Calculated properties

When tetragonal PtTlPb in P4/mbm, No. 127 is calculated with r2SCAN+rVV10, the magnetization M is 0.0 μB/atom.
When the (001) facet of monoclinic CdAl16Sn7O32 in Pm, No. 6 is calculated with DFT-r2SCAN, the surface formation energy is 1.0 J m⁻².
We ran DFT-r2SCAN on orthorhombic Pd11Au2Hg2InSb2 in Cmmm, No. 65 and found that its magnetization M is 0.0 μB/atom.
We ran DFT-r2SCAN on the (210) facet of cubic PtSi2 in Fm-3m, No. 225 and found that its surface formation energy is 1.0 J m⁻².
We ran DFT-r2SCAN on ThMgAu2Al in P4/nmm and found that its heat of formation is -0.6 eV atom⁻¹.
When tetragonal FeNiSi4 in I41/amd, No. 141 is calculated with DFT-r2SCAN, the bulk elastic modulus is 188 GPa.
When triclinic Ti4SnO10 in P-1, No. 2 is calculated with DFT-r2SCAN, the elastic shear modulus is 103 GPa and the Young's modulus is 264 GPa.
When orthorhombic Sc2CuAs in Pmmn, No. 59 is calculated with DFT-r2SCAN, the magnetization M is 0.0 μB/atom.